GeSi3 in R3m, neutral Ge vacancy, under +1.5% of biaxial strain in the (0001) plane ({111} on the underlying cubic axes), 28-atom cell by DFT-PBEsol (remark: doubtful) → net μ_spin per cell 0.000 μ_B
Na₃In₂CoO₆ in C2/m, no. 12, N at the O position (6-fold site), with 16.7% nitrogen by WC → net μ_spin per cell 1 μ_B, maximum local spin moment 0.568 μ_B
Ga2Al3As3Sb2 in P1, neutral Al-on-Sb antisite (next to 3 Al and 1 Ga), 30-atom cell by DFT-PBEsol (remark: doubtful: the moment doesn't fit the electron count, so bands are partly filled on this k-mesh) → net μ_spin per cell 0.665 μ_B, maximum local spin moment 0.048 μ_B
In3Al2As5 in R3m, Hg substituting for In (site 2 of 3), 1 in 12 by r2SCAN+rVV10 (remark: doubtful: the moment doesn't fit the electron count, so bands are partly filled on this k-mesh) → net μ_spin per cell 0.556 μ_B, maximum local spin moment 0.071 μ_B